Simulation summary

Task: estimate the PBE+U result for tetragonal potassium cobalt iron oxide K5Co2FeO6 [I-42d, No. 122].
Answer: calculated gap between occupied and unoccupied bands at the sampled k-points (may overestimate the band gap, reported as 0 below 0.1 eV) 1.94 eV

Q: What does DFT (r2SCAN) give for tetragonal hafnium zirconium molybdenum nitride Hf2ZrMoN4 [P4mm, No. 99]?
A: The density of states within about 0.2 eV of the Fermi energy is 0.405 states/eV per atom.

Q: What does DFT (r2SCAN) give for orthorhombic LiMnAsO4 [Pnma, No. 62]?
A: The largest single-site spin moment (m_max) is 4.570 Bohr magnetons.

Q: What does DFT (LDA) give for rhombohedral gallium aluminum selenide GaAlSe3 [R-3, No. 148]?
A: The mean atomic volume is 20.6 A^3/atom.

Task: estimate the DFT (LDA) result for tetragonal lead bismuth niobium oxide Pb2BiNbO6 [P4/mmm, No. 123] (remark: doubtful: it includes the strain energy of another functional's geometry).
Answer: E_f -1.72 eV/atom

Task: estimate the PBE+U result for triclinic calcium nickel vanadium oxide CaNiV3O10 [P-1, No. 2].
Answer: magnetic moment 0.20 μB per atom

Task: estimate the DFT (r2SCAN) result for TiCr3N2 [Imm2].
Answer: density of states within about 0.2 eV of the Fermi energy 0.598 states/eV per atom

Q: What does DFT (PBEsol) give for rhombohedral SnC3Si [R3m, No. 160] (at a pressure of 12 GPa)?
A: The calculated smallest valence-to-conduction band gap at the same k-point is 0.386 eV.